| formula | symmetry | method | result |
|---|---|---|---|
| orthorhombic Cr-Ir-Co compound CrIrCo2 | Cmcm, no. 63 | DFT (PBEsol) | DOS within ~0.4 eV of EF 1.066 states/eV per atom; DOS spin polarization near EF 0.01 %; maximum site-projected spin moment 0.406 μ_B |
| trigonal Au-Cu-Sn-Bi compound Au2Cu4Sn5Bi | P3m1, no. 156 | rVV10 | DOS within ~0.4 eV of EF 0.369 states/eV per atom |